HSE06 gives the (010) surface plane of Y₄N₂S₂Se in C2/m, No. 12 (film 5.7 angstroms in thickness) an E_vac − E_CBM of 2.8 eV.
r2SCAN predicts that the (11-20) surface of Na2ZrTeO6 in R-3 (5.5 Å film) has an E_vac − E_CBM of 3.3 eV.
r²SCAN+SOC predicts that the (010) surface plane of Y₂ScN₃ in Immm, No. 71 (film 7.1 angstroms in thickness) has an E_vac − E_CBM of 2.7 eV.
HSE06 predicts that a nanosheet of GeBiSbTe₄ in Pm, No. 6 (1L) (remark: doubtful) has an E_vac − E_CBM of 4.8 eV.
r2SCAN predicts that the (0001) surface plane of Ag₂ZrCl₆ in R3̄, No. 148 (film 5.8 angstroms in thickness) has an E_vac − E_CBM of 4.5 eV.
HISS predicts that the (110) surface plane of caesium hexachlororuthenate(IV) (Cs₂RuCl₆) in Fm3̄m, No. 225 (film 14.3 angstroms in thickness) has an E_vac − E_CBM of 5.2 eV.
SOGGA predicts that the (110) surface plane of Tl₂Cu₂SnSe₄ in Fmm2, No. 42 (film 4.0 angstroms in thickness) has an E_vac − E_CBM of 4.1 eV.
HSE06 predicts that the (001) surface plane of ordered Sn₀.₅Ge₀.₅O₂ in C2/m, No. 12 (film 14.8 angstroms in thickness) has an E_vac − E_CBM of 5.4 eV.
r2SCAN predicts that the (001) surface of SrH4N2 in I41/amd (5.5 Å film) has an E_vac − E_CBM of 1.3 eV.
r2SCAN predicts that the (100) surface plane of Fr₂HgF₂Cl₂ in I4/mmm, No. 139 (film 9.9 angstroms in thickness) has an E_vac − E_CBM of 2.8 eV.
r²SCAN+D3(BJ)-ATM predicts that the (100) surface plane of FrLiMgTe₂ in I4̄m2, No. 119 (film 6.9 angstroms in thickness) (remark: doubtful: the cells may differ in a second way, such as a distortion that only some of them made, so their differences needn't come from the stated change) has an E_vac − E_CBM of 2.7 eV.
r²SCAN+rVV10 predicts that the (100) surface plane of ordered Hg₀.₅Zn₀.₅Te in Pmn2₁, No. 31 (film 6.6 angstroms in thickness) has an E_vac − E_CBM of 3.8 eV.